## Si: the Si(001) surface with 1 B, 1 Cl and 4 H added, structure 0e9c39
r2SCAN meta-GGA results
ΔE vs. initial structure: -4.81 eV

## KSrSb (P63/mmc)
HSE06 hybrid DFT results
calculated VBM–CBM gap: 1.1 eV

## CaLuPd2(1 1 0) slab (Fm-3m, No. 225)
r2SCAN meta-GGA results
electron work function: 3.1 eV

## Al2O3: α-Al2O3 with 1 C, 1 N and 1 O added, and 2 Al removed, in charge state −1, structure 50b215
r2SCAN meta-GGA results
ΔE vs. initial structure: -2.56 eV

## H|Si2|Cl at +1% strain with 16×10¹² electrons per cm²
VASP (PBE, rigid bands) results
Stark shift of Eg: -31 meV
gate voltage: 2.26 V
capacitance equivalent thickness: 1.68 nm

## Cd(HF)(AsF6)2 (P21/c)
HSE06 hybrid DFT results
calculated smallest direct gap: 7.01 eV

## BPSe2S2 (P1, No. 1)
r²SCAN+rVV10 results
calculated VBM–CBM gap: 2.0 eV

## rock-salt ZrO (Fm-3m), (311) surface
r²SCAN+rVV10 results
remark: perhaps lowered by a distortion
surface formation energy: 0.9 J/m2

## Cd(bipyridine)[Pt(CN)4]
Our DFT code (PBE-D4) results
binding energy of SO2: 64.3 kJ mol⁻¹
binding energy of N2O: 28.3 kJ mol⁻¹
ρ_calc: 1.33 g/cm³
pore limiting diameter: 4.3 Å

## PdAs2 (Pa-3), (100) surface
r2SCAN meta-GGA results
electron work function: 5.1 eV

## Mg4PCl5 (C2/m, No. 12), missing Cl atom (v_Cl)
the study of a defect (r²SCAN+rVV10, against HSE06's band edges) results
defect formation energy at mid-gap under the most favorable growth conditions: 1.03 eV

## InSbO4 (P-421m)
HSE06 hybrid DFT results
calculated VBM–CBM gap: 2.6 eV

## PaIr2B2C (I4/mmm), interstitial H
r2SCAN meta-GGA results
H binding energy (one added atom): -0.56 eV
ΔV_rel(H_i): 2.3 Å3
H-induced change in net cell magnetic moment (one atom added): -1.27 μB

## Ca on 3-plane ZnSe on InP(110)
DFT (PBEsol) results
log₁₀ D(E_midgap): 12.65 per eV and cm²
work of separation: 0.917 J/m2

## Th2NiC2 (I4/mmm, No. 139)
r2SCAN meta-GGA results
crystal density: 10.40 g/cm³
energy above the lowest-energy combination of other phases: -56 meV atom⁻¹
cohesive energy (E_coh): 6.82 eV per atom
total density of states (TDOS) at EF: 0.26 per eV per atom

## Al38Ga8B2N48:Sn at a strain of −1.5%
HSE (32% exact exchange) with Kumagai-Oba charge correction results
depth of the (+/−) charge transition level: 0.728 eV
effective electron correlation energy U: -0.0574 eV
optical ionization energy: 2.17 eV